Calculated properties

| Crystal | Space group | System | Theory | Remark | Highest Γ-point phonon frequency [cm^-1] |
|---|---|---|---|---|---|
| V5Au | Cmmm | - | SevenNet-l3i5 (machine-learned potential) | without LO-TO splitting | 288 |
| Cu2TeBr6 | R-3 | -1.2% uniaxial strain along [1-100] | HSE06+D3 | without LO-TO splitting | 194 |
| In$_6$PSb$_5$ | No. 21 | at 1 GPa | PET-OMat-S (machine-learned potential) | without LO-TO splitting | 278 |
| La$_2$Zn$_2$PSbO$_2$ | No. 99 | -1.5% uniaxial strain along [100] | DFT (r2SCAN) | without LO-TO splitting | 430 |
| Ga$_2$AlNAs$_2$ | No. 119 | - | SOGGA11 | without LO-TO splitting | 450 |
| LiMg2NTe | P4/mmm | - | PET-OMAD-S (machine-learned potential) | without LO-TO splitting | 520 |
| TaRuCo | P63/mmc | -3% uniaxial strain along [0001] | DFT (r2SCAN) | without LO-TO splitting | 301 |
| WNb$_5$ | No. 12 | on the lattice of WMo5 | PET-OMat-S (machine-learned potential) | without LO-TO splitting | 276 |
| Hf$_2$Pd$_3$Ag | No. 99 | +0.5% uniaxial strain along [001] | DFT (PBEsol) | without LO-TO splitting | 186 |
| L10 TaIr | - | +1% uniaxial strain along [100] | PET-OMAD-S (machine-learned potential) | without LO-TO splitting | 181 |
| Mg$_7$ZnSi$_4$ | No. 215 | - | SevenNet-0 (machine-learned potential) | without LO-TO splitting | 281 |
| W$_2$AuPd$_3$ | No. 25 | +0.8% uniaxial strain along [001] | DFT (r2SCAN) | without LO-TO splitting | 211 |